[r2SCAN+SOC] InAl₂NP₂ [I4̄m2, No. 119], (100) facet, 3.7 Å film: specific surface energy = 0.68 J m-2
[PET-OMat-S (machine-learned potential)] FeCoNi3 [I4mm], (110) surface, 3.5 Å film: specific surface energy = 2.38 J m-2
[DFT-PBEsol] CrIr₂Pd [R3̄m, No. 166], (112̄0) facet, 5.4 Å film: specific surface energy = 2.89 J m-2
[DFT (r2SCAN)] BaNiGe [P4/nmm], (100) surface, 10.3 Å film: specific surface energy = 0.72 J m-2
[DFT (r2SCAN)] Ba2MgSn6 [P-3m1], (10-10) surface, 12.0 Å film: specific surface energy = 0.41 J m-2
[DFT-PBEsol] Ga3Al2As3Sb2 [Cm], (010) surface, 4.1 Å film: specific surface energy = 0.54 J m-2
[MS-B86bl] CaHgSn [P6₃mc, No. 186], (112̄0) facet, 9.6 Å film (remark: doubtful: it includes the strain energy of another functional's geometry): specific surface energy = 0.70 J m-2
[MACE-MPA-0 (machine-learned potential)] Mn₅Al [Cmmm, No. 65], (100) facet, 7.8 Å film: specific surface energy = 2.31 J m-2
[DFT-PBEsol] CeOsSi3 [I4mm], (100) surface, 8.3 Å film: specific surface energy = 1.67 J m-2
[hybrid DFT (HSE06)] AgZn4 [I4/mmm], (001) surface, 9.6 Å film (remark: doubtful: it includes the strain energy of another functional's geometry): specific surface energy = 1.04 J m-2
[DFT-PBEsol] Ag₃Te₂ [P4̄2₁m, No. 113], (001) facet, 5.1 Å film: specific surface energy = 0.31 J m-2
[MS1] Hf₂CN [P4/nmm, No. 129], (100) facet, 9.7 Å film (remark: doubtful: it includes the strain energy of another functional's geometry): specific surface energy = 3.37 J m-2
[hybrid DFT (HSE06)] ScZr₅Zn₄ [P4/mmm, No. 123], (110) facet, 6.9 Å film (remark: doubtful: it includes the strain energy of another functional's geometry): specific surface energy = 1.66 J m-2
[DFT (r2SCAN)] InAl3PAs3 [R3m], (11-20) surface, 8.1 Å film: specific surface energy = 0.80 J m-2
[DFT-PBEsol] ordered Zr₀.₈Ti₀.₂In [P4/mmm, No. 123], (110) facet, 8.7 Å film: specific surface energy = 1.41 J m-2
[PET-OMat-S (machine-learned potential)] SrMgAg₂In₂ [P3̄m1, No. 164], (101̄0) facet, 12.3 Å film: specific surface energy = 0.76 J m-2
[PET-OMAD-S+D3(BJ) (machine-learned potential)] YScN₂ [I4₁/amd, No. 141], (110) facet, 6.6 Å film: specific surface energy = 2.79 J m-2
[MACE-MPA-0 (machine-learned potential)] Rh₂CoAl [P3m1, No. 156], (112̄0) facet, 8.0 Å film: specific surface energy = 1.81 J m-2
[DFT-PBEsol] BaRhAg2In4 [R-3m], (11-20) surface, 9.2 Å film: specific surface energy = 0.72 J m-2
[DFT-PBEsol] CdS [R3m, No. 160], (112̄0) facet, 6.2 Å film: specific surface energy = 0.44 J m-2
[DFT-PBEsol] ordered CaS₀.₈Se₀.₂ [C2/m, No. 12], (010) facet, 4.0 Å film: specific surface energy = 0.81 J m-2
[HSE12s] Sc₃O [P6₃22, No. 182], (112̄0) facet, 11.1 Å film (remark: doubtful: it includes the strain energy of another functional's geometry): specific surface energy = 1.50 J m-2
[HSE12] Pt₂Cu [I4/mmm, No. 139], (001) facet, 16.7 Å film (remark: doubtful: it includes the strain energy of another functional's geometry): specific surface energy = 1.99 J m-2
[hybrid DFT (HSE06)] AuSn3Sb [P21/c], (010) surface, 4.5 Å film (remark: doubtful: it includes the strain energy of another functional's geometry): specific surface energy = 0.32 J m-2